First-principles data

MgO (magnesium oxide) (No. 225), Na–N complex (Na_Mg–N_O), charge +1, spin 1/2, about Cs symmetry, nucleus: Mg with 5 O at 1.93 to 2.15 Å and 1 N at 1.97 Å, 1.97 Å from the atom with the most spin
functional: HSE06
remark: this charge is never the stable one; the isotropic part lacks core polarization
²⁵Mg Fermi contact term a_iso: 2.41 MHz
axial component b of the ²⁵Mg hyperfine tensor (A∥ = A_iso + 2b): -0.30 MHz

4H-silicon carbide, Mg–C complex (Mg_Si–C_Si), 4H polytype, charge 0, spin 1, on the hexagonal site of Si and the quasi-cubic site of Si, about C1 symmetry, nucleus: Mg with 4 C at 2.09 to 2.21 Å, part of the defect, 3.12 Å from the atom with the most spin
functional: PBEsol on HSE06 geometries
remark: the ground state is unsure; the isotropic part lacks core polarization
²⁵Mg Fermi contact term a_iso: 1.81 MHz
axial component b of the ²⁵Mg hyperfine tensor (A∥ = A_iso + 2b): -1.21 MHz

h-boron nitride (No. 194), Si–Mg complex (Si_B–Mg_B), at the measured lattice, charge +1, spin 1/2, about C1 symmetry, nucleus: Mg with 4 N at 1.92 to 2.19 Å, part of the defect, 2.0 Å from the atom with the most spin
functional: r2SCAN on HSE06 geometries
remark: the isotropic part lacks core polarization
²⁵Mg Fermi contact term a_iso: 6.27 MHz
axial component b of the ²⁵Mg hyperfine tensor (A∥ = A_iso + 2b): -0.72 MHz

hexagonal gallium nitride, Zn–Mg complex (Zn_Ga–Mg_Ga), charge -1, spin 1/2, about C1 symmetry, nucleus: Mg with 4 N at 2.01 to 2.10 Å, part of the defect, 2.1 Å from the atom with the most spin
functional: HSE06
remark: the isotropic part lacks core polarization
²⁵Mg Fermi contact term a_iso: 2.97 MHz
axial component b of the ²⁵Mg hyperfine tensor (A∥ = A_iso + 2b): -1.36 MHz

w-aluminum nitride, Mg–C complex (Mg_Al–C_N), charge -1, spin 1/2, about C3v symmetry, nucleus: Mg with 3 N at 2.01 to 2.02 Å and 1 C at 2.16 Å, part of the defect, 2.16 Å from the atom with the most spin
functional: DD-PBE0 on HSE06 geometries
remark: the isotropic part lacks core polarization
²⁵Mg Fermi contact term a_iso: -13.7 MHz
axial component b of the ²⁵Mg hyperfine tensor (A∥ = A_iso + 2b): -3.72 MHz

theta-alumina, H–Mg complex (H_i–Mg_Al), charge +1, spin 1/2, on the Al site with 6 O at a mean 1.93 Å, about C1 symmetry, nucleus: Mg with 6 O at 1.94 to 2.17 Å, part of the defect, 2.11 Å from the atom with the most spin
functional: HSE06
remark: HSE06, which gave the structure, may spread the hole too far; the isotropic part lacks core polarization
²⁵Mg Fermi contact term a_iso: 2.06 MHz
axial component b of the ²⁵Mg hyperfine tensor (A∥ = A_iso + 2b): -0.27 MHz

β-Ga2O3 (C2/m), Fe on Ga's site next to Mg on Ga's site, charge 0, spin 2, on the Ga site with 6 O at a mean 2.00 Å and the Ga site with 6 O at a mean 2.00 Å, about C1 symmetry, nucleus: Mg with 6 O at 1.99 to 2.16 Å, part of the defect, 3.05 Å from the atom with the most spin
functional: DD-PBE0 on HSE06 geometries
remark: the isotropic part lacks core polarization
²⁵Mg Fermi contact term a_iso: -0.58 MHz
axial component b of the ²⁵Mg hyperfine tensor (A∥ = A_iso + 2b): -0.20 MHz